Simulation summary

1. Ti4NiAl5 (P4/mmm): GGA-PBEsol lowest zone-center optical phonon frequency (negative if imaginary) 87.98 1/cm